Calculations on the gas-phase protolysis Co(CH2CHCH2)(CO)3 + (CH3)3CNH2 → Co((CH3)3CNH)(CO)3 + CH3CHCH2 with transition-state theory with Eckart tunneling on PBE0-D3(BJ)//ωB97X-D3(BJ) (remark: the same calculation in ωB97M-V missed its lab check on rates; needs a change of spin, so may be far slower) yield a base-10 logarithm of the bimolecular rate constant in cm³ molecule⁻¹ s⁻¹ for the triplet path at 100 °C in the high-pressure limit of -30.6, a base-10 logarithm of the bimolecular rate constant in cm³ molecule⁻¹ s⁻¹ for the triplet path at 200 °C in the high-pressure limit of -27.3, a base-10 logarithm of the bimolecular rate constant in cm³ molecule⁻¹ s⁻¹ for the triplet path at 300 °C in the high-pressure limit of -24.9 and a base-10 logarithm of the bimolecular rate constant in cm³ molecule⁻¹ s⁻¹ for the triplet path at 400 °C in the high-pressure limit of -23.3.
With transition-state theory with Eckart tunneling on ωB97M-V//ωB97X-D3(BJ), we obtain for the homogeneous gas reaction in which TaF₅ and BBr₃ swap ligands to yield TaBrF₄ and BBr₂F (remark: not checked against measurements; part of the path wasn't followed, so the barrier may be higher; overstated, as the saddle lies below the reactants) a log10 of the bimolecular rate constant in cm³/(molecule·s) at 100 °C (high-pressure limit) of -13.4, a log10 of the bimolecular rate constant in cm³/(molecule·s) at 200 °C (high-pressure limit) of -13.7, a log10 of the bimolecular rate constant in cm³/(molecule·s) at 300 °C (high-pressure limit) of -13.9 and a log10 of the bimolecular rate constant in cm³/(molecule·s) at 400 °C (high-pressure limit) of -14.0.
With transition-state theory with Eckart tunneling on ωB97M-V//ωB97X-D3(BJ), we obtain for the gas-phase abstraction Pt(CH3)2(cod) + Br → Pt(CH2)(CH3)(cod) + HBr (cod: 1,5-cyclooctadiene) (remark: not checked against measurements) a log10 of the bimolecular rate constant in cm³/(molecule·s) at 100 °C (high-pressure limit) of -14.8, a log10 of the bimolecular rate constant in cm³/(molecule·s) at 200 °C (high-pressure limit) of -14.0, a log10 of the bimolecular rate constant in cm³/(molecule·s) at 300 °C (high-pressure limit) of -13.6 and a log10 of the bimolecular rate constant in cm³/(molecule·s) at 400 °C (high-pressure limit) of -13.3.
Calculations on the gas-phase protolysis SiH(CH3)(OH)2 + H2O → SiH(OH)3 + CH4 with transition-state theory with Eckart tunneling on CCSD(T)//ωB97X-D3(BJ) (remark: the same calculation in ωB97M-V missed its lab check on rates) yield a log10 of the bimolecular rate constant in cm³/(molecule·s) at 100 °C (high-pressure limit) of -37.2, a log10 of the bimolecular rate constant in cm³/(molecule·s) at 200 °C (high-pressure limit) of -32.5, a log10 of the bimolecular rate constant in cm³/(molecule·s) at 300 °C (high-pressure limit) of -29.4 and a log10 of the bimolecular rate constant in cm³/(molecule·s) at 400 °C (high-pressure limit) of -27.2.
With transition-state theory with Eckart tunneling on r2SCAN-D4//ωB97X-D3(BJ), we obtain for the gas-phase reaction MoCp2 + Si(OOH)(OSiH3)3 → MoH(OOSi(OSiH3)3)Cp2 (second reactant: a molecular model of a hydroperoxide; surface modeled: silica) (remark: not checked against measurements; needs a change of spin, so may be far slower; another path, which needs no crossing of spins, may set the rate) a base-10 logarithm of the bimolecular rate constant in cm³ molecule⁻¹ s⁻¹ for the singlet path at 100 °C in the high-pressure limit of -17.3, a base-10 logarithm of the bimolecular rate constant in cm³ molecule⁻¹ s⁻¹ for the singlet path at 200 °C in the high-pressure limit of -17.4, a base-10 logarithm of the bimolecular rate constant in cm³ molecule⁻¹ s⁻¹ for the singlet path at 300 °C in the high-pressure limit of -17.4 and a base-10 logarithm of the bimolecular rate constant in cm³ molecule⁻¹ s⁻¹ for the singlet path at 400 °C in the high-pressure limit of -17.4.
With transition-state theory with Eckart tunneling on ωB97M-V//ωB97X-D3(BJ), we obtain for Ta(N(CH₃)₂)5 + CH₃ → Ta(CH₃NCH₂)(N(CH₃)₂)4 + CH₄ in the gas phase (remark: not checked against measurements) a log10 of the bimolecular rate constant in cm³/(molecule·s) at 100 °C (high-pressure limit) of -17.3, a log10 of the bimolecular rate constant in cm³/(molecule·s) at 200 °C (high-pressure limit) of -16.5, a log10 of the bimolecular rate constant in cm³/(molecule·s) at 300 °C (high-pressure limit) of -15.9 and a log10 of the bimolecular rate constant in cm³/(molecule·s) at 400 °C (high-pressure limit) of -15.4.
With transition-state theory with Eckart tunneling on ωB97M-V//ωB97X-D3(BJ), we obtain for the gas-phase oxidative addition of CH₃OH to the iridium complex Ir(hfac)(CO), yielding IrH(CH₃O)(hfac)(CO) (hfac: hexafluoroacetylacetonate) (remark: this method missed its lab check on rates; overstated, as the saddle lies below the reactants; may be far slower at low pressure) a log10 of the bimolecular rate constant in cm³/(molecule·s) at 100 °C (high-pressure limit) of -9.4, a log10 of the bimolecular rate constant in cm³/(molecule·s) at 200 °C (high-pressure limit) of -10.0, a log10 of the bimolecular rate constant in cm³/(molecule·s) at 300 °C (high-pressure limit) of -10.7 and a log10 of the bimolecular rate constant in cm³/(molecule·s) at 400 °C (high-pressure limit) of -11.2.
Calculations on the protolytic elimination of HF from PtF₆ + CH₃SH to form Pt(CH₃S)F₅ in the gas phase with transition-state theory with Eckart tunneling on PBE0-D3(BJ)//ωB97X-D3(BJ) (remark: the same calculation in ωB97M-V missed its lab check on rates; in ωB97M-V at 300 °C it's limited by collisions, so only an upper bound; one step's saddle wasn't found in DFT; overstated, as the saddle lies below the reactants; strong spin-orbit coupling is left out) yield a log10 of the bimolecular rate constant in cm³/(molecule·s) at 100 °C (high-pressure limit) of -9.5, a log10 of the bimolecular rate constant in cm³/(molecule·s) at 200 °C (high-pressure limit) of -9.4, a log10 of the bimolecular rate constant in cm³/(molecule·s) at 300 °C (high-pressure limit) of -9.4 and a log10 of the bimolecular rate constant in cm³/(molecule·s) at 400 °C (high-pressure limit) of -9.3.
With transition-state theory with Eckart tunneling on CCSD(T)//ωB97X-D3(BJ), we obtain for the protolytic elimination of HF from Hf(OH)₃F + H₂O to form Hf(OH)₄ in the gas phase (remark: the same calculation in ωB97M-V missed its lab check on rates; its basis overbinds saddles with such heavy atoms, so the barrier is probably too low) a log10 of the bimolecular rate constant in cm³/(molecule·s) at 100 °C (high-pressure limit) of -16.3, a log10 of the bimolecular rate constant in cm³/(molecule·s) at 200 °C (high-pressure limit) of -15.1, a log10 of the bimolecular rate constant in cm³/(molecule·s) at 300 °C (high-pressure limit) of -14.6 and a log10 of the bimolecular rate constant in cm³/(molecule·s) at 400 °C (high-pressure limit) of -14.3.
With transition-state theory with Eckart tunneling on CCSD(T)//ωB97X-D3(BJ), we obtain for vapor-phase SiH₂Cl₂ addition to VOCl₃ producing V(SiH₂ClO)Cl₄ (remark: not checked against measurements; may be far slower at low pressure; its basis overbinds saddles with such heavy atoms, so the barrier is probably too low) a log10 of the bimolecular rate constant in cm³/(molecule·s) at 100 °C (high-pressure limit) of -33.4, a log10 of the bimolecular rate constant in cm³/(molecule·s) at 200 °C (high-pressure limit) of -29.5, a log10 of the bimolecular rate constant in cm³/(molecule·s) at 300 °C (high-pressure limit) of -26.9 and a log10 of the bimolecular rate constant in cm³/(molecule·s) at 400 °C (high-pressure limit) of -25.1.
With transition-state theory with Eckart tunneling on ωB97M-V//ωB97X-D3(BJ), we obtain for the gas-phase ligand exchange SiH3N(CH3)2 + SiCl(CH3)3 → SiH2ClN(CH3)2 + SiH(CH3)3 (remark: not checked against measurements) a log10 of the bimolecular rate constant in cm³/(molecule·s) at 100 °C (high-pressure limit) of -37.9, a log10 of the bimolecular rate constant in cm³/(molecule·s) at 200 °C (high-pressure limit) of -33.2, a log10 of the bimolecular rate constant in cm³/(molecule·s) at 300 °C (high-pressure limit) of -30.1 and a log10 of the bimolecular rate constant in cm³/(molecule·s) at 400 °C (high-pressure limit) of -27.9.
Calculations on the gas-phase ligand exchange CrO2Cl2 + Al(N(CH3)2)3 → CrO2(N(CH3)2)Cl + Al(N(CH3)2)2Cl with transition-state theory with Eckart tunneling on ωB97M-V//ωB97X-D3(BJ) (remark: not checked against measurements; part of the path wasn't followed, so the barrier may be higher; overstated, as the saddle lies below the reactants) yield a log10 of the bimolecular rate constant in cm³/(molecule·s) at 100 °C (high-pressure limit) of -12.6, a log10 of the bimolecular rate constant in cm³/(molecule·s) at 200 °C (high-pressure limit) of -13.2, a log10 of the bimolecular rate constant in cm³/(molecule·s) at 300 °C (high-pressure limit) of -13.6 and a log10 of the bimolecular rate constant in cm³/(molecule·s) at 400 °C (high-pressure limit) of -13.8.